Simulation summary

Compound  Space group  Case  Method  Result
V-Ga-Al compound V3Ga3Al2  Pmmm, #47  -  mBEEF  DOS within ~0.2 eV of EF 0.653 states/eV per atom
C14H12O8S4  P-1  -  rVV10  calculated band-gap energy 0.7 eV
gold germanide Au2Ge  Fm-3m, #225  -  BLYP  DOS within ~0.2 eV of EF 0.444 states/eV per atom; Fermi-surface average of vF 8.329 10⁵ m/s; GH 3.17 GPa; Hill-averaged Young's modulus 9.35 GPa; elastic stiffness constant C11 64.48 GPa; elastic stiffness constant C12 55.71 GPa
chromium oxide CrO  P42/mmc, #131  using the CuO cell parameters  DFT-PBEsol  DOS within ~0.2 eV of EF 0.721 states/eV per atom; Fermi-surface average of vF 2.468 10⁵ m/s; spin polarization near EF 50.90 %; maximum local spin moment 2.295 μB